Calculated properties

ωB97X-D3(BJ) gives gaseous MoO2Et⁻ (singlet, rearranged, anion of: ethyldioxomolybdenum) a zero-point energy of 1.816 eV.
ωB97X-D3(BJ) predicts that gaseous In(SH)3⁻ (doublet, anion of: tris(sulfanyl)indium) has a zero-point energy of 0.710 eV, a lowest harmonic wavenumber of 65 cm-1 and a highest harmonic wavenumber of 2754 cm-1.
ωB97X-D3(BJ) gives gaseous ZrH2⁺ (doublet, cation of: zirconium dihydride) a zero-point energy of 0.266 eV.
ωB97X-D3(BJ) gives gaseous ZrCp(NMe2)2⁻ (singlet, anion of: (cyclopentadienyl)bis(dimethylamido)zirconium) (remark: a ground state's spin is unsure; more diffuse functions might bind the anion more; the ion is at best metastable) a zero-point energy of 6.650 eV.